Calculated properties

When dissociative electron capture by gaseous TeH(NiPr2) to give Te(NiPr2)⁻ and atomic hydrogen is calculated with PBE0-D3(BJ)//ωB97X-D3(BJ) (remark: not checked against measurements), the thermochemical threshold at 0 K is 0.92 eV.
We ran HISS on V_O+H near the SiO2/Si0.75Ge0.25(001) interface, with the Si0.75Ge0.25 strained to Si (0.4 Å into the amorphous SiO2 from interface 1) (remark: one site in one model; its depth differs with its charge; not checked against measurements) and found that its energy required to remove the H atom to a free neutral atom at fixed defect charge 0 is 1.49 eV, its energy gain on capture of a neutral H atom from vacuum (Fermi level at the centre of the Si0.75Ge0.25 gap, positive if exothermic) is 1.49 eV and its H binding energy relative to the gas-phase atom (positive when bound, electron chemical potential at the Si0.75Ge0.25 CBM) is 1.49 eV.
When RuF5(g) + (4/3) Al(CH3)3(g) = RuAl(s) + (1/3) AlF3(g) + 4 CH3F(g) is calculated with r2SCAN+rVV10//rev-vdW-DF2 (remark: this method missed its lab check, putting depositions too far uphill), the electronic energy change of the reaction, ΔE is -4.81 eV, the Gibbs free energy of reaction at 200 °C and 1 bar partial pressure of each gas is -5.45 eV, the Gibbs free energy of reaction at 300 °C and 1 bar partial pressure of each gas is -5.62 eV and the Gibbs free energy of reaction at 400 °C and 1 bar partial pressure of each gas is -5.76 eV.
We ran rev-vdW-DF2 on the reaction RhCp(CO)* → Rh(Cp)* + CO* on Rh(100) (remark: this method puts whole depositions too far uphill; a ligand is bound by another atom than usual; an adsorbate's ring lies on the surface, and has nearly left its metal) and found that its ΔEr (each adsorbed species calculated separately) is 0.03 eV.